Calculated properties

formula, system, method, remark, result
bare Mo(110), "reaction C3H10NSi* + H2 → C3H11NSi + H* at a full inhibitor layer of hexamethyldisilazane (bound by SiMe3(NHSiMe3) → SiC3H10N* + SiC3H9*; 1.3 per nm²), 1.54 nm² cell, gas at 10 Pa", transition-state theory on rev-vdW-DF2//r²SCAN+rVV10, r2SCAN+rVV10 missed its lab check on layers' densities and losses; a barrierless path may exist; a higher saddle may lie on the way, "log10 of the net rate per site in s⁻¹ at 150 °C, ignoring competing reactions -9.8; log10 of the net rate per site in s⁻¹ at 250 °C, ignoring competing reactions -4.6; log10 of the net rate per site in s⁻¹ at 350 °C, ignoring competing reactions -1.5; log10 of the net rate per site in s⁻¹ at 450 °C, ignoring competing reactions 0.4"
"amorphous SiO2 with 4.1 OH per nm², carrying the product of O-H* + MoOF4 → O-MoOF3* + HF", "reaction MoOF3* + H2 → MoHOF2* + HF, 1.45 nm² cell, gas at 10 Pa", transition-state theory on rev-vdW-DF2//r²SCAN+rVV10, not checked against measurements; one patch of a glass that a learned potential made; the slab has a lower form, "log10 of the net rate per site in s⁻¹ at 150 °C, ignoring competing reactions -17.6; log10 of the net rate per site in s⁻¹ at 250 °C, ignoring competing reactions -13.8; log10 of the net rate per site in s⁻¹ at 350 °C, ignoring competing reactions -11.2; log10 of the net rate per site in s⁻¹ at 450 °C, ignoring competing reactions -9.3"
amorphous InGaZnO4 with 6.9 OH per nm², "reaction O-H* + Ru(tmm)(CO)3 → O-Ru(CO)3(tmm·H)* (Ru(tmm)(CO)3 = tricarbonyl(trimethylenemethane)ruthenium) at a full inhibitor layer of (dimethylamino)trimethylsilane (bound by SiMe3(NMe2) + H* → SiC3H9* + C2H7N; 3.4 per nm²), 1.16 nm² cell, gas at 10 Pa", transition-state theory on rev-vdW-DF2//r²SCAN+rVV10, "not checked against measurements; a surface atom is drawn up, over an unknown barrier; from a constrained structure, not a true saddle; one patch of a glass that a learned potential made; the final products' energy is unknown; the slab has a lower form; with estimated vibrations", "log10 of the net rate per site in s⁻¹ at 150 °C, ignoring competing reactions -36.7; log10 of the net rate per site in s⁻¹ at 250 °C, ignoring competing reactions -29.9; log10 of the net rate per site in s⁻¹ at 350 °C, ignoring competing reactions -25.2"
amorphous Al2O3 film surface with an areal OH density of 7.2/nm², "reaction O-H* + Mo(NMe2)4 → O-Mo(NMe2)3* + HNMe2 (Mo(NMe2)4 = tetrakis(dimethylamido)molybdenum) at a full inhibitor layer of acetylacetone (enol) (bound by Hacac + OH* → C5H7O2* + H2O; 3.6 per nm²), less one molecule per cell,, 1.11 nm² cell, gas at 10 Pa", transition-state theory on HSE06-D3(BJ)//r²SCAN+rVV10, not checked against measurements; one patch of a glass that a learned potential made; the slab has a lower form; with estimated vibrations, "log10 of the net rate per site in s⁻¹ at 150 °C, ignoring competing reactions -21.4; log10 of the net rate per site in s⁻¹ at 250 °C, ignoring competing reactions -18.3; log10 of the net rate per site in s⁻¹ at 350 °C, ignoring competing reactions -16.2"
clean W(110) surface, "reaction MoCl5 → MoCl4* + Cl* at a full inhibitor layer of hexafluoroacetylacetone (enol) (bound by Hhfac → C5HO2F6* + ½ H2; 2.0 per nm²), less one molecule per cell,, 1.48 nm² cell, gas at 10 Pa", transition-state theory on r²SCAN+rVV10, "not checked against measurements; from a constrained structure, not a true saddle; with estimated vibrations", "log10 of the net rate per site in s⁻¹ at 250 °C, ignoring competing reactions 4.1; log10 of the net rate per site in s⁻¹ at 400 °C, ignoring competing reactions 3.9; log10 of the net rate per site in s⁻¹ at 550 °C, ignoring competing reactions 3.6"
"disordered RuO2 layer on Ru(0001), with 3.8 OH per nm² (a model of ruthenium's native oxide)", "reaction Ru(tmm)(CO)3 → C7H5O3Ru* + H* (by C-H scission; Ru(tmm)(CO)3 = tricarbonyl(trimethylenemethane)ruthenium), 1.57 nm² cell, gas at 10 Pa", transition-state theory on r²SCAN+rVV10, "this method missed its lab check on sticking probabilities; a by-product's leaving isn't counted; includes a change of the surface's moments; one patch of a glass that a learned potential made; the adsorbed molecule has a nearly broken bond; the product can fall back, so it assumes a further step that takes 1 s; with estimated vibrations", "log10 of the net rate per site in s⁻¹ at 150 °C, ignoring competing reactions -12.2; log10 of the net rate per site in s⁻¹ at 250 °C, ignoring competing reactions -12.6; log10 of the net rate per site in s⁻¹ at 350 °C, ignoring competing reactions -12.8; log10 of the net rate per site in s⁻¹ at 450 °C, ignoring competing reactions -13.0"
hydroxylated monoclinic ZrO2(-111) facet bearing 4.5 bridging OH groups per square nanometer, "reaction [C5H7O2]* + Ru(EtCp)2 → EtCp* + [C5H7O2]Ru(EtCp)* (Ru(EtCp)2 = bis(ethylcyclopentadienyl)ruthenium) at a full inhibitor layer of acetylacetone (enol) (bound by Hacac + OH* → C5H7O2* + H2O; 3.0 per nm²), 1.33 nm² cell, gas at 10 Pa", transition-state theory on r²SCAN+rVV10, "not checked against measurements; from a constrained structure, not a true saddle; the final products' energy is unknown; with estimated vibrations", "log10 of the net rate per site in s⁻¹ at 150 °C, ignoring competing reactions -65.5; log10 of the net rate per site in s⁻¹ at 250 °C, ignoring competing reactions -53.3; log10 of the net rate per site in s⁻¹ at 350 °C, ignoring competing reactions -45.0"
clean Cu(111) surface, "reaction SiMe3(OMe) → SiMe3* + OMe* (SiMe3(OMe) = methoxytrimethylsilane), 0.88 nm² cell, gas at 10 Pa", transition-state theory on optB88-vdW//r²SCAN+rVV10, "r2SCAN+rVV10 missed its lab check on sticking probabilities; the product can fall back, so it assumes a further step that takes 1 s; with estimated vibrations", "log10 of the net rate per site in s⁻¹ at 150 °C, ignoring competing reactions -15.8; log10 of the net rate per site in s⁻¹ at 250 °C, ignoring competing reactions -15.5; log10 of the net rate per site in s⁻¹ at 350 °C, ignoring competing reactions -15.3; log10 of the net rate per site in s⁻¹ at 450 °C, ignoring competing reactions -15.2"
a-Si3N4 slab terminated by NH2 (4.3 nm⁻²) and NH (4.3 nm⁻²), "reaction W(CO)6 → W(CO)5* + CO, 1.16 nm² cell, gas at 10 Pa", transition-state theory on r²SCAN+rVV10, this method missed its lab check on sticking probabilities; its edge-sharing tetrahedra may be unusually reactive; one patch of a glass that a learned potential made; the slab has a lower form; with estimated vibrations, "log10 of the net rate per site in s⁻¹ at 150 °C, ignoring competing reactions -9.9; log10 of the net rate per site in s⁻¹ at 250 °C, ignoring competing reactions -8.1; log10 of the net rate per site in s⁻¹ at 350 °C, ignoring competing reactions -6.9; log10 of the net rate per site in s⁻¹ at 450 °C, ignoring competing reactions -6.0"
clean Ru(0001) surface, "reaction Ru(tmm)(CO)3 → C7H5O3Ru* + H* (by C-H scission; Ru(tmm)(CO)3 = tricarbonyl(trimethylenemethane)ruthenium) at a full inhibitor layer of benzaldehyde (bound by benzaldehyde → C7H5O* + ½ H2; 2.5 per nm²), 1.57 nm² cell, gas at 10 Pa", transition-state theory on optB88-vdW//r²SCAN+rVV10, "not checked against measurements; assumes that the H is carried off; the inhibitors move aside, over an unknown barrier; with estimated vibrations", "log10 of the net rate per site in s⁻¹ at 150 °C, ignoring competing reactions -18.6; log10 of the net rate per site in s⁻¹ at 250 °C, ignoring competing reactions -15.3; log10 of the net rate per site in s⁻¹ at 350 °C, ignoring competing reactions -13.0"
Cu2O(100) with 5.6 bridging OH per nm² (a model of copper's native oxide), "reaction C4H10O3P* + H2O → BuPO3H2 + OH* at a full inhibitor layer of butylphosphonic acid (bound by BuPO3H2 + OH* → PC4H10O3* + H2O; 5.6 per nm²), 1.43 nm² cell, gas at 10 Pa", transition-state theory on optB88-vdW//r²SCAN+rVV10, r2SCAN+rVV10 missed its lab check on layers' densities and losses; a higher saddle may lie on the way, "log10 of the net rate per site in s⁻¹ at 150 °C, ignoring competing reactions -13.8; log10 of the net rate per site in s⁻¹ at 250 °C, ignoring competing reactions -11.0; log10 of the net rate per site in s⁻¹ at 350 °C, ignoring competing reactions -9.1; log10 of the net rate per site in s⁻¹ at 450 °C, ignoring competing reactions -7.7"
H/Si(100)-(2×1) at one H per dimer atom, "reaction Si-H* + RuCpEt(CO)2 → Si-RuEt(CO)2* + CpH (RuCpEt(CO)2 = dicarbonyl(cyclopentadienyl)(ethyl)ruthenium), 1.18 nm² cell, gas at 10 Pa", transition-state theory on rev-vdW-DF2//r²SCAN+rVV10, this method missed its lab check on sticking probabilities, "log10 of the net rate per site in s⁻¹ at 150 °C, ignoring competing reactions -15.8; log10 of the net rate per site in s⁻¹ at 250 °C, ignoring competing reactions -12.8; log10 of the net rate per site in s⁻¹ at 350 °C, ignoring competing reactions -10.8; log10 of the net rate per site in s⁻¹ at 450 °C, ignoring competing reactions -9.3"
amorphous Ta2O5 film surface with an areal OH density of 4.7/nm², "reaction O-H* + HfCl4 → O-HfCl3* + HCl at a full inhibitor layer of butylphosphonic acid (bound by BuPO3H2 + OH* → PC4H10O3* + H2O; 4.7 per nm²), less one molecule per cell,, 1.27 nm² cell, gas at 10 Pa", transition-state theory on rev-vdW-DF2//r²SCAN+rVV10, not checked against measurements; an unconfirmed saddle; one patch of a glass that a learned potential made; the reference layer relaxed to a lower form; the slab has a lower form; with estimated vibrations, "log10 of the net rate per site in s⁻¹ at 150 °C, ignoring competing reactions -11.7; log10 of the net rate per site in s⁻¹ at 250 °C, ignoring competing reactions -7.4; log10 of the net rate per site in s⁻¹ at 350 °C, ignoring competing reactions -6.1"
amorphous TiO2 film surface with an areal OH density of 4.1/nm², "reaction O-H* + HfCl4 → O-HfCl3* + HCl at a full inhibitor layer of pyridine (bound by pyridine + H* → C5H6N*; 1.4 per nm²), less one molecule per cell,, 1.46 nm² cell, gas at 10 Pa", transition-state theory on HSE06-D3(BJ)//r²SCAN+rVV10, not checked against measurements; one patch of a glass that a learned potential made; with estimated vibrations, "log10 of the net rate per site in s⁻¹ at 150 °C, ignoring competing reactions -4.1; log10 of the net rate per site in s⁻¹ at 250 °C, ignoring competing reactions -0.8; log10 of the net rate per site in s⁻¹ at 350 °C, ignoring competing reactions 1.4"
amorphous HfO2 with 6.7 OH per nm², "reaction O-H* + MoCl5 → O-MoCl4* + HCl at a full inhibitor layer of butylphosphonic acid (bound by BuPO3H2 + OH* → PC4H10O3* + H2O; 3.3 per nm²), 1.19 nm² cell, gas at 10 Pa", transition-state theory on rev-vdW-DF2//r²SCAN+rVV10, not checked against measurements; a higher saddle may lie on the way; an unconfirmed saddle; one patch of a glass that a learned potential made; the separated products may be too high; with estimated vibrations, "log10 of the net rate per site in s⁻¹ at 250 °C, ignoring competing reactions -5.9; log10 of the net rate per site in s⁻¹ at 400 °C, ignoring competing reactions -4.8; log10 of the net rate per site in s⁻¹ at 550 °C, ignoring competing reactions -4.1"
pristine (100) surface of TiN, "reaction MoF6 → MoF5* + F* at a full inhibitor layer of acetic acid (bound by AcOH → C2H3O2* + ½ H2; 5.6 per nm²), 1.78 nm² cell, gas at 10 Pa", transition-state theory on optB88-vdW//r²SCAN+rVV10, "not checked against measurements; each molecule is taken to wait as the bound ion; from a constrained structure, not a true saddle; its electronic state is in doubt; other bonds change too; the adsorbed precursor is ionized, so this holds only at about one per cell; the inhibitors move aside, over an unknown barrier; the product can fall back, so it assumes a further step that takes 1 s; the top may be a constrained point on the way into the layer; with estimated vibrations", "log10 of the net rate per site in s⁻¹ at 250 °C, ignoring competing reactions -3.0; log10 of the net rate per site in s⁻¹ at 400 °C, ignoring competing reactions -2.3; log10 of the net rate per site in s⁻¹ at 550 °C, ignoring competing reactions -4.0"